Calculated properties

Formula  Space group  experiment  Theory  Result
tetragonal SrNi2P2  I4/mmm  -  DFT (r2SCAN)  ΔH_f -0.87 eV/atom
monoclinic LiBeBN2  P2/m  -  hybrid DFT (HSE06)  calculated band gap 3.51 eV
cubic MnNiSi  F-43m  MnNiSi (phase not stated): saturation moment per atom 0.837 μB (4.2 K, at 21.6 kOe)  DFT (r2SCAN)  largest site-resolved magnetic moment 3.28 μB; volume magnetization μ_0M 0.91 T; magnitude of the spin polarisation P at the Fermi energy 21 %; min(E_non-FM) − E_FM 145.3 meV per magnetic atom
Cs2SiF6  Fm-3m  -  r2SCAN+rVV10  crystallographic density D_x 4.00 g/cm3; energy above the convex hull of competing phases -83 meV per atom
TlAgS  Cmme  -  optB86b-vdW  magnetic moment 0.00 Bohr magnetons per atom
orthorhombic tantalum(IV) selenide  Pnma  -  DFT-PBE  magnetic moment 0.00 Bohr magnetons per atom
tetragonal Ba(OH)Cl·2H2O  P4/nmm  -  DFT-PBE  calculated smallest direct band-gap energy E_g,dir 4.70 eV
cubic magnesium hexafluorostannate  Fm-3m  -  DFT (LDA)  crystallographic density D_x 3.61 g/cm3
monoclinic CuMnF4  C2/m  -  hybrid DFT (HSE06)  largest site-resolved magnetic moment 4.24 μB; volume magnetization μ_0M 0.62 T; min(E_non-FM) − E_FM 8 meV per magnetic atom
rhombohedral Ba2MnTcO6  R-3m  -  r2SCAN+U  ΔH_f -2.48 eV/atom
orthorhombic Li3BeZn2As3  Imm2  -  hybrid DFT (HSE06)  calculated band gap 1.54 eV
GdPdZnGa3  Cmcm  -  r2SCAN+rVV10  largest site-resolved magnetic moment 7.09 μB; volume magnetization μ_0M 0.00 T; magnitude of the spin polarisation P at the Fermi energy 0.0 %; min(E_non-FM) − E_FM -17 meV per magnetic atom
rhombohedral Rb2BaCr2O8  R-3m  -  hybrid DFT (HSE06)  calculated smallest direct band-gap energy E_g,dir 4.65 eV
tetragonal lutetium oxide chloride  P4/nmm  -  DFT (r2SCAN)  mean atomic volume 16.1 Å^3/atom
tetragonal BaLaPS  P4/nmm  -  hybrid DFT (HSE06)  calculated smallest direct band-gap energy E_g,dir 0.64 eV
LiYSiO4  Cmcm  -  DFT (r2SCAN)  magnetic moment 0.00 Bohr magnetons per atom